Task: estimate the HISS result for Pb3BiRu2 [C2/m] (remark: doubtful: the cell and its end members may not have kept one structure).
Answer: energy of mixing ΔE_mix (reference states: RuBi2 and RuPb2, both in space group Pnnm) 71.14 meV atom⁻¹

Q: What does DFT-HSE06 give for RuBiPb [Fdd2] (remark: doubtful: the cell and its end members may not have kept one structure)?
A: The energy of mixing ΔE_mix (reference states: RuBi2 and RuPb2, both in space group Pnnm) is 88.13 meV atom⁻¹.